First-principles data

compound & space group & system & functional & remark & result \\
\hline
AlInO₂ & P6₃/mmc, no. 194 & Vac_Al⁰ defect, supercell of 32 atoms & DFT-PBEsol & - & avg. 1NN radial relaxation around the defect (+ outward, − inward) 0.167 Å; maximum atomic displacement in the host lattice 0.171 Å \\
MoWS4 & - & sheet & PET-OMAD-S+D3(BJ) (machine-learned potential) & doubtful: the cell and its end members may not have kept one structure & mixing enthalpy ΔH_mix with respect to MoS₂ and WS₂ in the same 2D structure -3.648 meV atom⁻¹ \\
CdCl2 & - & neutral Cd vacancy in a sheet, under +0.8% of biaxial strain in its plane, 36-atom cell, Cl-rich & MACE-MPA-0 (machine-learned potential) & - & ΔE_f -0.74 eV \\
Ti₂LaKO₆ & I4̄2m, no. 121 & - & MACE-MPA-0+D3(BJ) (machine-learned potential) & without LO-TO splitting & highest optical phonon frequency at Γ 810 cm^-1 \\
Si₅Ge₂C & P4̄2m, no. 111 & - & DFT-PBEsol & - & longitudinal wave velocity of the polycrystalline aggregate 7.399 km/s; polycrystalline transverse sound velocity 4.343 km/s; elastic Debye temperature θ_D 550.4 K \\
FeB-type hafnium monosilicide(100) slab & Pnma, no. 62 & 3.4 Å slab & SevenNet-0 (machine-learned potential) & - & E_surf 2.31 J m⁻² \\
Ge₂SiN₄ & R3m, no. 160 & C_N defect (site 4 of 4), with 6.25% carbon & DFT-PBEsol & doubtful & theoretical largest E_g near the Fermi energy 1.214 eV \\
TiAsTe(100) slab & Immm, no. 71 & 3.5 Å slab & DFT (LDA) & doubtful: it includes the strain energy of another functional's geometry & E_surf 0.94 J m⁻² \\
Ge₃Si₂C & Cm, no. 8 & - & PBEsol+D3(BJ) & - & density of states within about 0.4 eV of the Fermi energy 0.102 states/eV per atom \\
HfTaNbC3 & Imm2 & - & DFT-PBEsol & - & E_form -0.80 eV/atom \\
vacancy-ordered double perovskite cesium titanium(IV) chloride & - & O_Cl defect, 1 out of 24 & MACE-MPA-0 (machine-learned potential) & - & substitutional energy -0.21 eV \\
Hg₂PtPd₃Te₆ & C2/m, no. 12 & - & PW91 & - & density of states within about 0.4 eV of the Fermi energy 0.311 states/eV per atom; alloy formation enthalpy from the P3̄m1 parent compounds Pt₂HgTe₃ and Pd₂HgTe₃ -0.193 meV atom⁻¹ \\
AlBN₂(010) slab & Pmc2₁, no. 26 & 10.0 Å slab & HSE06@PBE & - & theoretical energy band gap 3.29 eV \\
C14 zirconium dialuminide & - & Vac_Zr⁰ defect, Al-rich environment, 36 atoms per supercell & DFT-PBEsol & doubtful: the reference from which the result counts may be unsound & ΔE_f 1.54 eV \\
tetragonal tungsten silicide(001) slab & I4/mmm, no. 139 & 11.7 Å slab & DFT-r2SCAN & - & density of states within about 0.2 eV of the Fermi energy 0.342 states/eV per atom \\
Pt₂SiGe & Pmc2₁, no. 26 & - & PET-OMAD-S (machine-learned potential) & - & E_form -0.61 eV/atom \\
byströmite (magnesium antimonate) & - & (100) slab, 4.7 Å slab & DFT-r2SCAN & - & E_surf 1.47 J m⁻² \\
ZrHf₅N₆ & C2/m, no. 12 & - & DFT-PBEsol & - & density of states within about 0.4 eV of the Fermi energy 0.296 states/eV per atom \\
Zn₃CdS₂Se₂(112̄0) slab & P3m1, no. 156 & 8.0 Å slab & DFT-PBE & - & nearest-neighbor distance averaged over all atoms 2.382 Å; geometric slab thickness excluding atomic radii 7.050 Å; smallest interatomic separation 2.273 Å \\
CdCoIrSi(110) slab & P4mm, no. 99 & 6.0 Å slab & DFT-r2SCAN & - & net spin moment 0.32 μB per atom \\
ZnCdMg₂O₄(112̄0) slab & P3m1, no. 156 & 5.0 Å slab & DFT-PBE & - & conduction band minimum below the vacuum level 3.86 eV \\
orthorhombic barium metagermanate & - & - & DFT-r2SCAN & - & E_form -2.52 eV/atom \\
Hg₂CdTe₃ & Cm, no. 8 & Ga_Cd defect, 1 out of 5 & DFT (LDA) & - & theoretical energy gap between occupied and unoccupied states 0.000 eV \\
SnGe7Se5TeS2 & Pm & - & HSE06@PBE & - & theoretical energy band gap 1.12 eV \\